Simulation summary

Si: the Si(001) surface with 1 B, 2 Cl and 3 Si added, structure f8761a | PBEsol | energy from the start -0.57 eV